DFT results

Mn2RhB2 in Cmmm (+3% shear, axes [010] and [001]) was studied in vdW-DF-cx, where its DOS within ~0.2 eV of E_F equals 0.687 states/eV per atom, its spin polarization near E_F equals -11.57 % and its largest single-site spin moment (m_max) equals 2.548 μB.
Within PBEsol, epsilon-Fe (biaxially strained by +1.5% in the (11-20) plane) is found to have a DOS within ~0.2 eV of E_F of 1.246 states/eV per atom, an average electron speed at the Fermi level of 3.655 10⁵ m/s, an elastic strain energy of 9.011 meV/atom and an average in-plane normal stress (+ tensile, − compressive) of 9.768 GPa.
ZrWN in P31m (lattice parameters set to TiWN values) was studied in PBEsol, where its electron-phonon resistivity at 300 K equals 21.0 micro-ohm cm.
Within MACE-MPA-0 (machine-learned potential), Ta4GeSi7 in P4mm is found to have a ΔH_f of -0.37 eV atom⁻¹.